Computed values

r2SCAN+U+rVV10 shifted to the HSE06 gap gives LiTl2VBr6 [P-1] a calculated E$_{onset}$ − E$_g$ of 0.20 eV, a direct absorption edge (α = 10 μm⁻¹) of 4.42 eV, an optical absorption coefficient for vertical transitions at a wavelength of 589 nm of 0.00 per μm and a theoretical maximum power conversion efficiency of a 0.5 μm thick solar cell from direct absorption of 5.3 %.

r2SCAN shifted to the HSE06 gap predicts that CeHTe [P6$_3$/mmc, no. 194] has a calculated E$_{onset}$ − E$_g$ of 0.04 eV, a direct absorption edge (α = 10 μm⁻¹) of 2.78 eV, an optical absorption coefficient for vertical transitions at a wavelength of 589 nm of 0.00 per μm and a theoretical maximum power conversion efficiency of a 0.5 μm thick solar cell from direct absorption of 9.3 %.

r2SCAN shifted to the HSE06 gap predicts that Li$_8$SbS$_6$ [R$\bar{3}$, no. 148] has a calculated E$_{onset}$ − E$_g$ of 0.17 eV, a direct absorption edge (α = 10 μm⁻¹) of 0.73 eV, an optical absorption coefficient for vertical transitions at a wavelength of 589 nm of 11 per μm and a theoretical maximum power conversion efficiency of a 0.5 μm thick solar cell from direct absorption of 8.8 %.

r2SCAN shifted to the HSE06 gap predicts that Li$_3$P$_{11}$ [Cm, no. 8] has a calculated E$_{onset}$ − E$_g$ of 0.45 eV, a direct absorption edge (α = 10 μm⁻¹) of 2.86 eV, an optical absorption coefficient for vertical transitions at a wavelength of 589 nm of 0.00 per μm and a theoretical maximum power conversion efficiency of a 0.5 μm thick solar cell from direct absorption of 13.2 %.